Calculated properties

| crystal | space group | case | functional | remark | result |
|---|---|---|---|---|---|
| beta-Si3N4 | P63/m | vanadium (V, which isn't a vacancy) on Si's site, net spin 1 μB at charge 0 and 2 μB at charge -1 | HISS | this method missed its lab check | acceptor ionization energy (0/-1) 2.81 eV; (0/-1) thermodynamic transition level below the conduction band edge 3.82 eV |
| 4H-carborundum | P63mc | C–N defect pair (C_i–N_i), 4H polytype, charge -1, on the C site with 4 Si at 1.89 Å, atom: Si with 1 N at 1.71 Å and 3 C at 1.72 to 1.83 Å, 1.7 Å from the defect | HSE06 ΔSCF on r2SCAN geometries | such values missed their lab check; the frozen core may make Si's shifts 10 to 20% too large | ΔEB(Si 2p) relative to the same site in the perfect lattice -1.27 eV; Si 2p binding energy minus its site-averaged value in the defect-free lattice -1.25 eV |
| silver at the asymmetric Σ9 (111)/(-1-15)[1-10] tilt boundary in face-centered cubic copper | - | one solute atom per 1.00 nm² | RPBE | only its sign in r2SCAN was checked against measurements | Δ(2γ_int) per solute atom in the Rice-Wang model, solute in the as-cleaved position (negative = embrittling) -0.14 eV |
| reaction of adsorbed cyclo[CCCH2CH2CCHCH2CH] with adsorbed O to adsorbed cyclo[CCCH2CHCCHCH2CH] and OH on Ir(111) | - | - | RPBE//rev-vdW-DF2 | the barrier may be too low, as DFT didn't follow the whole path | Ea relative to separately adsorbed reactants 1.59 eV |
| amorphous Al2O3 with 7.2 OH per nm² | - | reaction [C2H5S2]* + MoO2Cl2 → Cl* + [C2H5S2]MoO2Cl at a full inhibitor layer of 1,2-ethanedithiol (bound by ethanedithiol + OH* → C2H5S2* + H2O; 2.7 per nm²), 1.11 nm² cell | optB88-vdW//r2SCAN+rVV10 | not checked against measurements; one patch of a glass that a learned potential made; the separated products may be too high; the slab has a lower form | reaction energy between isolated reactants and isolated products 0.02 eV |
| ring-to-chain isomerization of adsorbed C6 on Al-terminated RuAl(100) | - | chain-C6: a chain of bare carbon atoms, ring-C6: a ring of bare carbon atoms | harmonic transition-state theory on r2SCAN+rVV10//rev-vdW-DF2 | the same calculation in rev-vdW-DF2 missed its lab check on barriers | log10 of the forward rate constant in s⁻¹ at 200 °C 7.2; log10 of the forward rate constant in s⁻¹ at 300 °C 8.3; log10 of the forward rate constant in s⁻¹ at 400 °C 9.0; decadic logarithm of the backward rate coefficient in s⁻¹ at 300 °C -7.1 |
| one Ag atom on free-standing pristine monolayer h-BN | - | - | RPBE on r2SCAN+rVV10 geometries | the same calculation in r2SCAN+rVV10 missed its lab check | E_sheet + E_free atom − E_sheet+atom at the most stable site -0.22 eV; ΔETS for atom permeation, referenced to the gas-phase atom 8.67 eV |
| polar orthorhombic HfO2 (space group 29) with cation-site Mg at 6.25% and compensating O vacancies on 3.12% of the O sublattice | - | stress-free, one quasi-random Hf30Mg2O62 cell, uniform polarization reversal with the polar and spacer layers swapping roles | r2SCAN+rVV10 | not checked against measurements | energy of the switched state relative to the initial state, with the dopant sites unchanged 36.3 meV per formula unit; Psp (half the switching charge along c) 46.6 μC/cm2 |
| amorphous In-Ga oxide (In:Ga = 3:1) | - | O atom (bonded to 3 In and 1 Ga; 2.54 Å from the defect) at an O vacancy holding one H (charge -1; as H on metal; the missing O was bonded to 3 In and 1 Ga; nearest metals Ga at 1.6 Å, In at 2.3 Å, In at 2.6 Å, In at 3.0 Å and In at 3.6 Å) | r²SCAN | not checked against measurements; a learned potential made the glass; it may ionize in a larger cell; metals trap two of the electrons, and in HSE06 such forms are almost never as stable as charge +1; without the cell's charged background, about 0.2 eV higher per unit of positive charge; with the core hole its sign may differ | initial-state chemical shift of the O 1s binding energy from its mean in the defect-free film 0.38 eV; initial-state O 1s core-level binding energy shift relative to the same atom in the defect-free structure 0.09 eV |
| CuAu-ordered GaAlAs2 | P-4m2 | interstitial Cr, an ordered alloy | HSE06 | this charge state isn't settled | nearest-neighbour Cr–As distance, charge state +1 2.54 Å |
| Y on Hf's site near the interface of monoclinic HfO2(001) on amorphous SiO2 | - | 0.9 Å into the monoclinic HfO2 from interface 2, at a site bonded to 7 O | HSE06 | one site in one model; a metastable level; this method missed its lab check | (0/-1) charge transition level above the VBM of amorphous SiO2 2.06 eV; depth of the (0/-1) defect level below the conduction band edge of amorphous SiO2 5.41 eV |
| a free-standing (001) film of 6 cation layers cut from non-polar orthorhombic (Pbcn) Hf0.5Zr0.5O2 | - | indexed on a 5.0 × 5.7 × 5.2 Å cell, Hf and Zr in alternate planes, with 2 H2O taken up on each face per 28 Å² cell | r2SCAN+rVV10 | not checked against measurements; sensitive to the arrangement of H; the k-mesh can miss a band edge | IP (average of both sides) 6.99 eV; EA (average of both surfaces) 2.02 eV; theoretical band gap Eg (counting any surface states) 4.97 eV |
| the reaction PF2* → PF* + F* on Ru(0001) | - | - | harmonic transition-state theory on RPBE//rev-vdW-DF2 | - | log10 of the forward rate constant in s⁻¹ at 200 °C 5.4; log10 of the forward rate constant in s⁻¹ at 300 °C 6.7; log10 of the forward rate constant in s⁻¹ at 400 °C 7.6; common logarithm of the rate constant of the back reaction in s⁻¹ per site, at 300 °C and unit coverages 5.8 |
| gaseous SnCl2 | - | name: tin dichloride | CCSD(T)//ωB97X-D3(BJ) | not checked against measurements | vertical ionization energy 10.26 eV; adiabatic ionization energy (AIE) 10.00 eV; vertical electron affinity 1.37 eV; adiabatic electron affinity 1.58 eV; vertical electron detachment energy of the anion 1.74 eV |
| Mg-doped wurtzite ZnO with Mg on 50% of cation sites | - | (0001) film at -1% biaxial strain, one quasi-random Zn24Mg24O48 cell, uniform polarization reversal through the layered hexagonal structure | HSE06 on r2SCAN+rVV10 geometries | - | theoretical band gap Eg (at the transition state) 4.17 eV |
| clean W(110) | - | Mo(CO)6 adsorbed on a full inhibitor layer of pyridine (bound by pyridine → C5H4N* + ½ H2; 4.7 per nm²), 1.48 nm² cell | transition-state theory on r2SCAN+rVV10 | not checked against measurements; with estimated vibrations | log10 of the rate coefficient for molecular desorption in s⁻¹ at 150 °C 12.5 |
| regular Si-Si bond with added S near the SiO2/Si(001) interface (model 2) | - | 1.9 Å into the Si from interface 1 | HISS | one site in one model; not checked against measurements | binding energy of S relative to a free S atom (positive if bound), charge state +2 before and after binding 4.20 eV; binding energy of S relative to a free S atom (positive if bound), charge state +1 before and after binding 4.09 eV |
| zinc-blende indium monophosphide | - | Cl-for-P substitution (ClP), charge +2 | r²SCAN | such values missed their lab check, which had only other elements; one k-point can split like atoms by about 0.3 eV | In 3d binding-energy shift from the defect-free crystal in the initial-state approximation (average of 4 atoms 2.9 Å from the defect center) 1.10 eV; P 2p binding-energy shift from the defect-free crystal in the initial-state approximation (average of 11 atoms 4.2 Å from the defect center) 0.56 eV |
| H3PO4-mediated Ge–O cleavage of GeF3-OSiH3 in water (cluster model for the oxide of SiGe) | - | 3 further explicit waters, etchant at 1 mol/L, associative path | ωB97M-V/SMD//B3LYP-D4 | this method missed its lab check | G(TS5, Ge–O cleavage) − G(separated reactants) at 25 °C 1.5 kJ mol⁻¹; Gibbs free energy change from the separated reactants to the product complex at 25 °C -17.2 kJ mol⁻¹ |
| w-AlN:Sc with Sc at 50% of cation sites, located in every other (0001) cation plane | - | stress-free, Al24Sc24N48 cell | LDA | - | static k value perpendicular to the c-axis at fixed strain 10.89; κ33 (static, fixed strain) 13.28 |
| hexagonal niobium disilicide (NbSi2) | P6222 | substitutional Nb on the Si sublattice paired with a single Si vacancy | RPBE | the same calculation in r2SCAN missed its lab check on diffusion in compounds | activation energy for migration along [001] 1.62 eV; activation energy for diffusion along c (formation + migration), stoichiometric crystal at 300 °C 5.64 eV |
| dried amorphous SiO2, with strained, exposed Si and 1.4 free OH per nm² | - | reaction MoOCl4 → MoOCl2* + Cl* + Cl* (in which further bonds part too, opening one of the surface's Si-O bonds), 1.45 nm² cell | optB88-vdW//r2SCAN+rVV10 | not checked against measurements; one patch of a glass that a learned potential made; other bonds change too; the slab has a lower form | reaction energy from the separated reactants to the adsorbed products -3.58 eV |
| gas-phase dissociative ionization e⁻ + Mo(iPrCp)H2 → Mo(iPrCp)H + H⁺ + 2 e⁻ | - | - | B2GP-PLYP-D3(BJ)//ωB97X-D3(BJ) | not checked against measurements; a ground state's spin is unsure | reaction threshold energy from thermochemistry at 0 K 16.23 eV |
| atomic Ti adsorbed on N/Ti-terminated TiN(100) | - | - | optB88-vdW//rev-vdW-DF2 | the same calculation in rev-vdW-DF2 missed its lab check | formation energy with respect to Ti(s) 2.06 eV |